Calculated properties

A (10-1) slab of hafnium tritelluride (P21/m, No. 11) (Te-terminated, with 2 Te beneath) was studied in r2SCAN+rVV10, where its tensile surface stress averaged over directions equals -0.2 N/m.
Within r²SCAN, a (110) slab of barium-I (Ba-terminated, with Ba beneath) is found to have a tensile surface stress averaged over directions of 0.0 N/m.
Within r²SCAN, a (120) slab of wurtz-stannite Cu2CdSiS4 (CuS-terminated, with CdS and S beneath) is found to have a tensile surface stress averaged over directions of -0.1 N/m.
The (100) surface of AlTiW2O8 (P-1) (ending in 3 O over O) was studied in r2SCAN+U, where its tensile surface stress averaged over directions equals 1.6 N/m.